Calculated properties

With r2SCAN meta-GGA, we obtain for rock salt vanadium nitride an ε2^inter(0.5 eV) of 27, an ε2^inter(0.75 eV) of 24, an ε2^inter(1 eV) of 21, an ε2^inter(1.25 eV) of 20, an ε2^inter(1.5 eV) of 11 and an ε2^inter(2 eV) of 10.